[DFT-r2SCAN] Nb3Ni in Pm-3n: formation energy = -0.07 eV/atom
[DFT-r2SCAN] Cd1 Na1 O4 P1 in No. 62: formation energy = -2.21 eV/atom